DFT results

Compound  System  Functional  Remark  Isotropic ²⁷Al HFCC [MHz]  ²⁷Al anisotropic hyperfine constant b (A∥ = a + 2b) [MHz]
baddeleyite-type HfO2  Al–Nb defect pair (Al_Hf–Nb_Hf), charge +1, spin 1/2, about C1 symmetry, nucleus: Al with 6 O at 1.84 to 2.09 Å, part of the defect, 2.07 Å from the atom with the most spin  HSE06 hybrid DFT  a lower, rearranged state exists; the isotropic part lacks core polarization  -16.4  0.88